monoclinic HfTe₃(001)/orthorhombic CaH₂(011) | r2SCAN+rVV10 (remark: this method failed a lab check: work of separation) | W_sep: 0.372 J m⁻²
P-4m2 HgCdTe2(001) [zincblende (100)] on P2/c MgWO4(11-1) | r2SCAN+rVV10 | W_sep: 0.336 J m⁻² | shortest distance across the interface: 2.59 Å | interfacial dipole shift: -0.121 eV
NiAl(110) on Ta-ended TaN(10−12) (tungsten carbide structure) | r2SCAN+rVV10 | W_sep: 3.32 J m⁻² | work of adhesion Wad (at most 2γ_metal): 3.32 J m⁻² | wetting angle: 48.4 deg | interface distance d_int: 1.92 Å
amorphous Hf₀.₆Ta₀.₄O₁.₆N₀.₄/GaN heterojunction | r2SCAN (remark: a learned potential made the glass) | insulator mass density ρ: 8.75 g cm⁻³ | gate dielectric optical permittivity ε_opt: 4.81
orthorhombic La₂TiO₅(001) deposited on hexagonal SrIn₂P₂(0001) | r2SCAN+rVV10 with HSE06 band edges | VBM of La₂TiO₅ relative to SrIn₂P₂: -2.99 eV | CBM of La₂TiO₅ relative to SrIn₂P₂: 1.10 eV
Ag(111) on LaInO3(100) (orthorhombic perovskite structure) | r2SCAN+rVV10 | interface distance d_int: 2.09 Å
hexagonal Zr(0001)/cubic ZnGa₂O₄(111) | r2SCAN+rVV10 | shortest distance across the interface: 2.16 Å | interfacial dipole shift: 2.05 eV
CoIr on amorphous Al2O3 | r2SCAN (remark: a learned potential made the glass) | separated-electrode WF: 4.92 eV | unrelaxed W_sep: 1.55 J m⁻²
Y on top of GaAs(110) | r2SCAN with HSE06 band edges (remark: this method failed a lab check: a barrier's change between two contacts on one III–V crystal; this method failed a lab check: a barrier's change between two nitrides or other such compounds on Si or Ge) | n-SBH: 0.636 eV | p-SBH: 0.589 eV [expt.: Y on GaAs: Schottky barrier for electrons 0.71 eV (film, 1e+16 carriers per cm³, MOCVD-grown GaAs, metal deposited in UHV, I-V)]
trigonal Ta₂C(0001) on top of rhombohedral MgTiO₃(01-12) | r2SCAN+rVV10 with HSE06 band edges (remark: this method failed a lab check: a barrier's change between two metals on one substrate) | n-SBH: 0.910 eV | p-SBH: 4.36 eV
monolayer Bi2Te3 on TaN(100) | r2SCAN+rVV10 with HSE06 band edges (remark: this method failed a lab check: a barrier's change between two contacts, against spectra) | p-SBH: 1.64 eV
fcc Au(110)/orthorhombic Al₂TiO₅(010) | r2SCAN+rVV10 | shortest distance across the interface: 2.25 Å | interfacial dipole shift: -0.00752 eV